First-principles data

| Formula | Symmetry | System | Method | Ionization potential [eV] |
|---|---|---|---|---|
| BaMg$_{2}$O$_{3}$ | Immm, No. 71 | (100) surface, slab thickness = 5.3 Å | DFT-LDA | 4.39 |
| Ga4NPAs2 | I-42m | (100) surface, 13.3 Å film | r²SCAN+D3(BJ) | 4.75 |
| cubic Mg$_{2}$Si | - | (111) surface, slab thickness = 14.6 Å | DFT (PBEsol) | 3.33 |
| ordered CdS$_{0.4}$Te$_{0.6}$ | Imm2, No. 44 | (100) surface, slab thickness = 8.8 Å | DFT (PBEsol) | 5.55 |
| LiTiSi2O6 | C2/c | (001) surface, 5.0 Å film | HSE12 | 6.56 |
| RbAmO2F2 | R-3m | (11-20) surface, 8.5 Å film | HSE12s | 6.43 |
| HfNiGe | F$\bar{4}$3m, No. 216 | (110) surface, slab thickness = 8.2 Å | r2SCAN meta-GGA | 4.15 |
| KCl$_{3}$ | P$\bar{1}$, No. 2 | (001) surface, slab thickness = 22.8 Å | mTASK | 7.50 |
| Sr$_{3}$AsBi | Pmmn, No. 59 | (100) surface, slab thickness = 7.2 Å | DFT (PBEsol) | 3.74 |
| Y2CN2O2 | P-3m1 | (11-20) surface, 3.7 Å film | HSE06 hybrid DFT | 5.97 |
| ordered Cs$_{0.4}$Li$_{0.6}$I | C2/m, No. 12 | (010) surface, slab thickness = 9.3 Å | DFT (PBEsol) | 5.74 |
| GaTaO$_{4}$ | I4$_{1}$md, No. 109 | (100) surface, slab thickness = 9.8 Å | DFT (PBEsol) | 7.42 |
| B$_{2}$NP | P$\bar{4}$m2, No. 115 | (100) surface, slab thickness = 7.2 Å | HSE06 hybrid DFT | 5.38 |
| In$_{2}$Al$_{3}$P$_{2}$As$_{3}$ | C2, No. 5 | (100) surface, slab thickness = 13.6 Å | vdW-DF | 4.57 |
| Cs$_{3}$F$_{2}$Cl | P$\bar{3}$m1, No. 164 | (10$\bar{1}$0) surface, slab thickness = 3.8 Å | HISS | 6.80 |
| RbNaCdO$_{2}$ | - | (001)-cut slab, about 7 Å thick, orientation given in the ordered crystal's axes, with cesium in place of the outermost rubidium | DFT-LDA | 3.65 |